Within r2SCAN, CaLaSn2 in Amm2 is found to have an imaginary dielectric function ε_2 (interband only) at 0.5 eV of 23, an imaginary dielectric function ε_2 (interband only) at 0.75 eV of 25, an imaginary dielectric function ε_2 (interband only) at 1 eV of 28, an imaginary dielectric function ε_2 (interband only) at 1.25 eV of 9.3, an imaginary dielectric function ε_2 (interband only) at 1.5 eV of 10 and an imaginary dielectric function ε_2 (interband only) at 2 eV of 15. Within r2SCAN, Sc3AgGa12 in P4/mmm is found to have an imaginary dielectric function ε_2 (interband only) at 3 eV of 13 and an imaginary dielectric function ε_2 (interband only) at 5 eV of 7.2. Within r2SCAN, ScTi5C6 in C2/m is found to have an imaginary dielectric function ε_2 (interband only) at 3 eV of 13 and an imaginary dielectric function ε_2 (interband only) at 5 eV of 11. Within r2SCAN, RhPdGaAl in P4mm is found to have an imaginary dielectric function ε_2 (interband only) at 3 eV of 10 and an imaginary dielectric function ε_2 (interband only) at 5 eV of 6.4. CrCo2Zn2 in I4/mmm was studied in r2SCAN, where its imaginary dielectric function ε_2 (interband only) at 3 eV equals 24 and its imaginary dielectric function ε_2 (interband only) at 5 eV equals 8.4. Within r2SCAN, RaAgO2 in P4/mmm is found to have an imaginary dielectric function ε_2 (interband only) at 3 eV of 2.1 and an imaginary dielectric function ε_2 (interband only) at 5 eV of 1.6. Within r2SCAN, ScAu4In in C2/m is found to have an imaginary dielectric function ε_2 (interband only) at 0.5 eV of 47, an imaginary dielectric function ε_2 (interband only) at 0.75 eV of 37, an imaginary dielectric function ε_2 (interband only) at 1 eV of 29, an imaginary dielectric function ε_2 (interband only) at 1.25 eV of 23, an imaginary dielectric function ε_2 (interband only) at 1.5 eV of 32 and an imaginary dielectric function ε_2 (interband only) at 2 eV of 24. Ba2CaAuO6 in Fm-3m was studied in r2SCAN, where its imaginary dielectric function ε_2 (interband only) at 3 eV equals 0.89 and its imaginary dielectric function ε_2 (interband only) at 5 eV equals 1.7. Mg3PdPt in Cmcm was studied in r2SCAN, where its imaginary dielectric function ε_2 (interband only) at 0.5 eV equals 78, its imaginary dielectric function ε_2 (interband only) at 0.75 eV equals 52, its imaginary dielectric function ε_2 (interband only) at 1 eV equals 32, its imaginary dielectric function ε_2 (interband only) at 1.25 eV equals 20, its imaginary dielectric function ε_2 (interband only) at 1.5 eV equals 12 and its imaginary dielectric function ε_2 (interband only) at 2 eV equals 8.8. L12 LaTl3 was studied in r2SCAN, where its imaginary dielectric function ε_2 (interband only) at 3 eV equals 7.6 and its imaginary dielectric function ε_2 (interband only) at 5 eV equals 4.9. CaAu3Al7 in R-3c was studied in r2SCAN, where its imaginary dielectric function ε_2 (interband only) at 3 eV equals 19 and its imaginary dielectric function ε_2 (interband only) at 5 eV equals 5.5. Ca2RhSi in R3m was studied in r2SCAN+rVV10, where its imaginary dielectric function ε_2 (interband only) at 3 eV equals 5.4 and its imaginary dielectric function ε_2 (interband only) at 5 eV equals 3.6.